r2SCAN gives a Zn-for-In substitution (next to 4 As) in monoclinic In5As3S3 in Pm (substituted fraction x = 1/15) a lattice parameter a of 4.132 Å, a b-axis lattice constant of 12.49 Å, a unit-cell edge length c of 5.982 Å, a ⟨d⟩ from the doped site to its 4 NNs of 2.453 Å and an atomic volume change ΔΩ/Ω0 of -1.984 %.
HSEsol gives the tetragonal MnFe3CoNi(110) surface in P4mm (film 3.5 angstroms in thickness) a D(E) averaged from about 0.2 eV below to about 0.2 eV above EF of 0.292 states/eV per atom and a max. atomic spin moment ms of 4.097 μ_B.
PBEsol predicts that Ta3Ga2N in P4132 (remark: without LO-TO splitting) has a top zone-centre optical mode of 646 cm⁻¹.
PBEsol gives rhombohedral K2FeRuO6 in R3m a D(E) averaged from about 0.4 eV below to about 0.4 eV above EF of 0.298 states/eV per atom, a spin polarisation near the Fermi level of -13.26 % and a max. atomic spin moment ms of 1.163 μ_B.